Simulation summary

Calculations on P on the S site in ordered Cd₀.₂₅Zn₀.₇₅S (I4̄2m) with r2SCAN, against HSE06's band edges yield an E_A − E_V of the dopant of 1.12 eV and a deepest defect level measured from the nearest band edge of 1.12 eV.

With a hydrogen-like model (on r2SCAN's band mass), we obtain for N on the O site in HfSc₂AgSr₂Ba₂LiO₈Te₂ (I4̄m2) (remark: a hydrogen-like estimate) an E_A − E_V of the dopant of 0.03 eV and a deepest defect level measured from the nearest band edge of 0.03 eV.